r²SCAN+rVV10//rev-vdW-DF2 predicts that O abstraction from HCOOH* to give CHOH* and O* on Ru(10-15) bearing 1.8 PhEt per nm² (1.69 nm² cell, PhEt: ethylbenzene) (remark: the same calculation in rev-vdW-DF2 missed its lab check on clean surfaces' barriers; the clean surface was searched harder than the layer; the clean surface's cell may differ in width) has a ΔEa,app (covered − clean), with gas-phase reference states of 0.07 eV.